Simulation summary

With HSE06 on r2SCAN geometries, we obtain for an O atom (bonded to 4 Zn; 2.90 Å from the defect) at an O vacancy holding one H (charge +1; as H on metal; the missing O was bonded to 2 Ga and 2 Zn; nearest metals Ga at 1.8 Å, Ga at 2.1 Å, Zn at 2.4 Å, Zn at 2.4 Å and Zn at 3.5 Å) in amorphous Ga-Zn mixed oxide with a molar Ga-to-Zn ratio of 1:1 (remark: such values missed their lab check; a learned potential made the glass) a nuclear quadrupole coupling constant C_Q of ¹⁷O of 2.88 MHz.
Calculations on an O atom (bonded to 2 Ga and 1 Zn; 2.60 Å from the defect) at an O vacancy (charge 0; the missing O was bonded to 2 Ga and 1 Zn; nearest metals Ga at 1.2 Å, Ga at 1.5 Å, Zn at 2.7 Å, Ga at 3.5 Å and Zn at 3.6 Å) in amorphous Ga-Zn mixed oxide with a molar Ga-to-Zn ratio of 2:1 with r²SCAN (remark: such values missed their lab check; a learned potential made the glass; includes a lasting rearrangement of the glass) yield a nuclear quadrupole coupling constant C_Q of ¹⁷O of 5.23 MHz and a quadrupole asymmetry parameter η of 0.46.